DFT results

At the ωB97M-V//ωB97X-D3(BJ) level, the gas-phase dissociative ionization e⁻ + NbF5(SMe2) → NbF4(SMe2) + F⁺ + 2 e⁻ (remark: not checked against measurements) shows a thermochemical threshold energy at 0 K of 22.72 eV.

At the RPBE//r2SCAN+rVV10 level, the reaction O-H* + Ta(NMe2)5 → O-Ta(NMe2)4* + HNMe2 (first ligand exchange) on hydroxylated α-cristobalite SiO2(101) with 4.9 single silanols per nm² (1.63 nm² cell) (remark: r2SCAN+rVV10 missed its lab check on barriers; a lower path may exist; the saddle may be that of another motion) shows a transition-state energy (relative to the separated reactants) of 0.98 eV and a reverse barrier (largest rise from a minimum to a saddle) of 0.45 eV.

According to r2SCAN, B substituting for Si at the coincidence interface of tetragonal MoSi2(110) with Ru(0001) (substituting for Si 1.1 Å from the interface plane, one solute atom per 1.24 nm², matched at 7:19 surface cells, rotated by 4.2°, Ru strained by 1.6% and 1.3%) (remark: not checked against measurements; an idealized interface, with no sites tried inside the Ru) has a segregation energy from a substitutional site in bulk MoSi2 (negative if bound) of -0.10 eV.

According to r2SCAN, an O atom (neighbours Ga at 1.82 Å (which has 4 O), Zn at 1.93 Å (4 O), Zn at 2.10 Å (5 O); 2.74 Å from the defect) at interstitial H (charge -1; as H on metal; nearest metals Zn at 1.6 Å, Zn at 1.7 Å, Zn at 2.9 Å, Zn at 3.1 Å and Ga at 3.2 Å) in non-crystalline Ga-Zn oxide of metal composition Ga:Zn = 1:2 (remark: not checked against measurements; a learned potential made the glass; usually not the lowest form at this charge; without the cell's charged background, about 0.2 eV higher per unit of positive charge; with the core hole its sign may differ) has an initial-state O 1s binding-energy shift (relative to its element's mean in the defect-free film) of -0.78 eV and an initial-state O 1s binding-energy shift (relative to the same atom without the defect) of -0.81 eV.